DFT results

Sn2Si6C7Ge (Cm, monoclinic), neutral Va(C) (site 4 of 7), 32 atoms per supercell / r2SCAN / density of states N(E) averaged over approximately EF ± 0.4 eV: 0.116 states/eV per atom
Mg4VO5 (I4/m) / SevenNet-l3i5 (machine-learned potential) (remark: not the ground state) / bulk modulus K: 137 GPa
Ba5Ag (P4/mmm, tetragonal) / PET-MAD-S 1.6 (machine-learned potential) / volume per atom: 52.8 Å³ per atom
CrSnO4 (I-4m2), (100) surface, 7.6 Å film / r2SCAN / average nearest-neighbor distance: 1.885 Å / height difference between the highest and lowest nuclei in the film: 6.556 Å / shortest interatomic distance: 1.692 Å
TiCo(001) surface (Cmcm, orthorhombic), thickness t = 4.0 Å / HSE12 / computed band gap: 0.00 eV; vs experiment: bulk TiCo (Pm-3m): band gap = 0 eV (a metal, no gap)
In5S7(110) surface (C2/m, monoclinic), thickness t = 7.2 Å / r2SCAN+SOC / computed Eg^dir: 0.282 eV
indium(001) surface (P4_132, cubic), thickness t = 6.0 Å / SevenNet-l3i5 (machine-learned potential) / surface energy γ: 0.27 J m-2; vs experiment: In (I4/mmm): mean surface energy = 0.63 J/m² (generally measured just below the melting point)
BaLa4FeCu4O13 (P4/m, tetragonal), neutral Va(La), 46 atoms per supercell / r2SCAN / density of states N(E) averaged over approximately EF ± 0.4 eV: 0.165 states/eV per atom / electron spin polarization in an energy window around EF: 10.49 % / total spin moment per cell: 9.35 Bohr magnetons / largest on-site spin moment: 3.466 Bohr magnetons
La4IrSe2S (P2/m, monoclinic), neutral S(Se) (site 2 of 2), 32 atoms per supercell / HSE06 / density of states N(E) averaged over approximately EF ± 0.4 eV: 0.497 states/eV per atom
HfGe2SiO8 (Immm, orthorhombic) / LAK / formation enthalpy: -2.55 eV atom⁻¹
In2GaN3 (Cc), neutral Li interstitial, 36-atom cell, from the pure elements / HSE06 (remark: doubtful: it includes the strain energy of another functional's geometry) / E_f: 1.00 eV
Ca2BiS(11-20) surface (R-3m, rhombohedral), thickness t = 4.0 Å / r2SCAN / surface energy γ: 0.64 J m-2
LaPt4Ni (P-31m, trigonal) / r2SCAN / lattice parameter a: 5.389 Å / cell length c: 8.460 Å
BaIr(11-20) surface (P6_3/mmc, hexagonal), thickness t = 10.9 Å / PBEsol / density of states N(E) averaged over approximately EF ± 0.2 eV: 1.196 states/eV per atom
FePt3Ga (C2/c, monoclinic) / PBEsol / frequency of the lowest Γ-point optical mode (negative values denote imaginary frequencies): 53.43 cm⁻¹
Al2Ge2O7 (P2_1/m, monoclinic), neutral Al(Ge) (site 1 of 2), 44 atoms per supercell, pure elements as reference / LDA (remark: doubtful: it includes the strain energy of another functional's geometry) / E_f: -1.84 eV
Sr3Pd7In2 (C2/m, monoclinic), neutral Va(In), 36 atoms per supercell, pure elements as reference / r2SCAN / E_f: 1.36 eV
MgLaNiAl(110) surface (Cmc2_1, orthorhombic), thickness t = 4.0 Å / r2SCAN / computed band gap: 0.00 eV
U2RuC2(001) surface (I4/mmm, tetragonal), thickness t = 12.3 Å / PBEsol / E_vac − EF: 3.25 eV
Sr2Pd2Ag (P4/mbm), In substituting for Pd, 1 in 12 / PBEsol / density of states N(E) averaged over approximately EF ± 0.4 eV: 0.449 states/eV per atom
Al2Te2ClI (Cm, monoclinic), Ti(Al) (next to 1 Cl), sublattice concentration 1/12 / r2SCAN+D3(BJ) / energy of substitution: -0.07 eV
Lu2S3O (Cm, monoclinic) / HSE06 / ρ: 6.395 g/cm³ / average nearest-neighbor distance: 2.244 Å / avg. NN distance (O): 1.671 Å / avg. NN distance (S): 2.297 Å
ordered Ge0.5Si5.5C (Cm, monoclinic), neutral Va(C) (site 1 of 2), 28 atoms per supercell, pure elements as reference / MS-PBEl (remark: doubtful: it includes the strain energy of another functional's geometry) / E_f: 1.11 eV
α-cristobalite beryllium fluoride(001) surface, thickness t = 5.0 Å / LDA / computed Eg^dir: 7.002 eV
La3AuS6(110) surface (P-1, triclinic), thickness t = 3.6 Å / HISS+SOC / ionization potential: 6.13 eV
D03 Cu3Al, Pd(Al), sublattice concentration 1/8 / MS-PBEl / density of states N(E) averaged over approximately EF ± 0.4 eV: 0.267 states/eV per atom
Au2Ag12In5, (100) film, about 13 Å thick (on the ordered crystal's own axes), with Al for the outermost In / HSE06 / E_vac − EF: 4.30 eV
Y5Ge3C (P63/mcm) / LDA / density of states N(E) averaged over approximately EF ± 0.4 eV: 0.568 states/eV per atom
Au2Cu3 (Immm) / PBEsol / volume per atom: 13.7 Å³ per atom
Co2RhAg2Al5 (Amm2, orthorhombic) / r2SCAN / formation enthalpy: -0.41 eV atom⁻¹
Y4RhNi(001) surface (C2/c, monoclinic), thickness t = 10.1 Å / r2SCAN+rVV10 / E_vac − EF: 3.02 eV
Gd3Cu3Sb4 (I-43d, cubic), Sn(Sb), sublattice concentration 1/16 / HSE06 (remark: doubtful) / computed maximum gap around the Fermi energy: 0.480 eV